Calculated properties

the gas-phase dissociation WFCl → WCl + F by ωB97M-V//ωB97X-D3(BJ) (remark: not checked against measurements; includes a large, rough spin-orbit shift; a ground state's spin is unsure) → BDE at 0 K 6.24 eV
gas-phase dissociation GaMe3(NHMe2) → GaMe3 + HNMe2 by B2GP-PLYP-D3(BJ)//ωB97X-D3(BJ) (remark: not checked against measurements) → BDE at 0 K 0.91 eV
gas-phase dissociation SiCl2(NMe2)2 → SiCl(NMe2)2 + Cl by r²SCAN-D4//ωB97X-D3(BJ) (remark: not checked against measurements) → BDE at 0 K 4.77 eV
gas-phase dissociation MoO2Cl2(py) → MoOCl2(py) + O, py: pyridine by B2GP-PLYP-D3(BJ)//ωB97X-D3(BJ) (remark: not checked against measurements; a ground state's spin is unsure) → BDE at 0 K 5.91 eV
CrF2 + F channel of gas-phase CrF3 dissociation by ωB97M-V//ωB97X-D3(BJ) (remark: not checked against measurements) → BDE at 0 K 4.57 eV
the gas-phase dissociation Cu(acac)(PF3) → Cu(PF3) + acac, acac: acetylacetonato by r²SCAN-D4//ωB97X-D3(BJ) (remark: not checked against measurements) → BDE at 0 K 4.61 eV
Se(NCO) + Cl channel of gas-phase SeCl(NCO) dissociation by CCSD(T)//ωB97X-D3(BJ) (remark: not checked against measurements) → BDE at 0 K 2.46 eV
CI2 + Br channel of gas-phase CBrI2 dissociation by r²SCAN-D4//ωB97X-D3(BJ) (remark: not checked against measurements) → BDE at 0 K 2.57 eV
WO(NH2) + O channel of gas-phase WO2(NH2) dissociation by CCSD(T)//ωB97X-D3(BJ) (remark: not checked against measurements) → BDE at 0 K 7.50 eV
gas-phase dissociation MoO2(acac) → MoO2 + acac, acac: acetylacetonato by ωB97M-V//ωB97X-D3(BJ) (remark: not checked against measurements) → BDE at 0 K 5.22 eV
RuO + O channel of gas-phase RuO2 dissociation by CCSD(T)//ωB97X-D3(BJ) (remark: not checked against measurements; some of this molecule's thresholds have a large triples correction) → BDE at 0 K 5.53 eV
gas-phase dissociation Pt(MeCp)Me → Pt(MeCp) + CH3 by ωB97M-V//ωB97X-D3(BJ) (remark: not checked against measurements; a ground state's spin is unsure) → BDE at 0 K 2.90 eV
the gas-phase dissociation SiH3(NHtBu) → SiH2(NHtBu) + H by ωB97M-V//ωB97X-D3(BJ) (remark: not checked against measurements) → BDE at 0 K 3.85 eV
the gas-phase dissociation GeMe(OH)2 → Ge(OH)2 + CH3 by B2GP-PLYP-D3(BJ)//ωB97X-D3(BJ) (remark: not checked against measurements) → BDE at 0 K 0.96 eV
gas-phase dissociation CH2Ph → Ph + CH2, parent molecule: benzyl radical by PBE0-D3(BJ)//ωB97X-D3(BJ) (remark: not checked against measurements) → BDE at 0 K 5.26 eV
Ta(SiH3)Cl3 + Cl channel of gas-phase Ta(SiH3)Cl4 dissociation by ωB97M-V//ωB97X-D3(BJ) (remark: not checked against measurements) → BDE at 0 K 3.80 eV